Computed values

compound & system & method & remark & result \\
\hline
gas-phase reaction Zn(NH2)(NMe2) → Zn(NMe2) + NH2 & - & ωB97M-V//PBE0-D3(BJ) & not checked against measurements & ΔH_diss(298 K) of the bond 357.4 kJ/mol; ΔGr at 298 K and 1 bar 312 kJ/mol; ΔGr at 500 K and 1 bar 279 kJ/mol; ΔGr at 700 K and 1 bar 248 kJ/mol \\
the gas-phase reaction AlCp3 → AlCp2 + Cp & - & PBE0-D3(BJ) & not checked against measurements & ΔH_diss(298 K) of the bond 261.5 kJ/mol; ΔS(298 K, 1 bar) for the reaction 189 J/(mol K) \\
gas-phase reaction SnF4(py) → SnF4 + pyridine & py: pyridine & ωB97M(2)//PBE0-D3(BJ) & not checked against measurements & ΔH_diss(298 K) of the bond 125.1 kJ/mol \\
gas-phase reaction TaF3Cl2 → TaF3Cl + Cl & - & r²SCAN-D4//PBE0-D3(BJ) & - & ΔH_diss(298 K) of the bond 414.8 kJ/mol \\
gas-phase reaction MoCl5(OiPr) → MoCl5 + OiPr & - & ωB97M(2)//PBE0-D3(BJ) & not checked against measurements & ΔH_diss(298 K) of the bond 220.5 kJ/mol \\
gas-phase reaction ZrH2 → ZrH + H & - & ωB97M(2)//PBE0-D3(BJ) & not checked against measurements; a ground state's spin is unsure; spin-orbit coupling is treated only roughly & ΔH_diss(298 K) of the bond 299.8 kJ/mol \\
gas-phase reaction HfCl(OiPr)3 → HfCl(OiPr)2 + OiPr & - & CCSD(T)//PBE0-D3(BJ) & not checked against measurements & ΔH_diss(298 K) of the bond 520.0 kJ/mol \\
the gas-phase reaction SiH3(CF3) → SiH3 + CF3 & - & PBE0-D3(BJ) & - & ΔH_diss(298 K) of the bond 333.7 kJ/mol; ΔS(298 K, 1 bar) for the reaction 169 J/(mol K) \\
the gas-phase reaction CoCp(C2Me2)(CO) → CoCp(C2Me2) + CO & C2Me2: 2-butyne & CCSD(T)//PBE0-D3(BJ) & a ground state's spin is unsure & ΔH_diss(298 K) of the bond 122.1 kJ/mol \\
the gas-phase reaction Si(iBu)F3 → SiF3 + iBu & - & ωB97M-V//PBE0-D3(BJ) & - & ΔH_diss(298 K) of the bond 419.3 kJ/mol; ΔGr at 298 K and 1 bar 364 kJ/mol; ΔGr at 500 K and 1 bar 324 kJ/mol; ΔGr at 700 K and 1 bar 284 kJ/mol \\
gas-phase reaction CrO2(OtBu)2 → CrO2(OtBu) + OtBu & - & PBE0-D3(BJ) & not checked against measurements & ΔH_diss(298 K) of the bond 289.0 kJ/mol; ΔS(298 K, 1 bar) for the reaction 223 J/(mol K) \\
gas-phase reaction Hf(NMe2)3(NEt2) → Hf(NMe2)2(NEt2) + NMe2 & - & ωB97M-V//PBE0-D3(BJ) & not checked against measurements & ΔH_diss(298 K) of the bond 398.1 kJ/mol; ΔGr at 298 K and 1 bar 339 kJ/mol; ΔGr at 500 K and 1 bar 299 kJ/mol; ΔGr at 700 K and 1 bar 258 kJ/mol \\